{"compound": "rhombohedral LaAlO3", "system": "Ta_La center, 1 in every 8 substituted", "method": "PBEsol+SOC", "remark": "doubtful", "net spin moment of the cell [μB]": 1.884, "largest spin moment on one atom [μB]": 1.182, "largest orbital moment on one atom, in size [μB]": 0.561}
{"compound": "MgZrF6", "space_group": "Fm-3m", "system": "Lu_Zr center, 1 in every 4 substituted", "method": "r²SCAN", "net spin moment of the cell [μB]": 1, "largest spin moment on one atom [μB]": 0.207}